Simulation summary

Formula & Symmetry & System & Functional & Remark & Result \\
\hline
ScCdNi$_{4}$ & F$\bar{4}$3m, No. 216 & uniaxial strain ∥ [001]: -1% & MACE-MPA-0 (machine-learned potential) & without LO-TO splitting & highest optical phonon frequency at Γ 281 cm^-1 \\
Zr$_{2}$NbAu & P4/mmm, No. 123 & - & MACE-MPA-0 (machine-learned potential) & - & single-crystal elastic constant C44 38.81 GPa; Poisson's ratio from the Hill-averaged bulk and shear moduli 0.362; longitudinal wave velocity of the polycrystalline aggregate 4.048 km/s; v$_{t}$ (polycrystal) 1.883 km/s; Debye temperature from elastic wave velocities 231.4 K \\
ZrVCSi & P-3m1 & - & PET-OMAD-S (machine-learned potential) & - & single-crystal elastic constant C44 154.4 GPa; Poisson's ratio from the Hill-averaged bulk and shear moduli 0.234; longitudinal wave velocity of the polycrystalline aggregate 7.522 km/s; v$_{t}$ (polycrystal) 4.431 km/s; Debye temperature from elastic wave velocities 615.7 K \\
ScPdPtZn & F$\bar{4}$3m, No. 216 & - & DFT (LDA) & - & wavenumber of the lowest-lying optical phonon at the Brillouin zone centre (negative if imaginary) 109.3 cm^-1 \\
SrCoCu2O4 (strontium cobalt copper oxide) & P4/mmm & - & optB86b-vdW & - & mean density of states in a window of roughly ±0.2 eV centred on E$_{F}$ 0.705 states/eV per atom; degree of spin polarisation around E$_{F}$ -77.60 %; highest spin magnetic moment among all atomic sites 1.310 μ_B \\
Pd4Ga & Cmmm & - & DFT (PBEsol) & - & bulk elastic modulus 168 GPa \\
MgPbSn$_{4}$Se$_{6}$ & P2/m, No. 10 & - & MACE-MPA-0 (machine-learned potential) & - & formation energy per atom -0.6 eV/atom \\
Ni$_{2}$TaPO$_{7}$ & Cm, No. 8 & - & DFT (PBEsol) & not the ground state & formation energy per atom -1.8 eV/atom \\